{"formula": "bare Co(0001) surface relative to amorphous SiO₂ with 4.1 OH nm⁻²", "case": "initial uptake of trichloro(cyclopentadienyl)hafnium with no inhibitor, at 10 Pa precursor", "xc": "transition-state theory on optB88-vdW//r²SCAN+rVV10 (no better than guessing on published processes)", "remark": "r2SCAN+rVV10 missed its lab check on sticking probabilities; first steps on ideal surfaces, not a film's selectivity; one patch of a glass that a learned potential made; the slab has a lower form; this approach missed its lab check on selectivity; uptake on Co(0001) may be too high; uptake on SiO2 may be too low", "log10 of the uptake selectivity for Co(0001) over SiO₂ (ratio of rates) at 150 °C": 0.2, "log10 of the uptake selectivity for Co(0001) over SiO₂ (ratio of rates) at 250 °C": 1.0}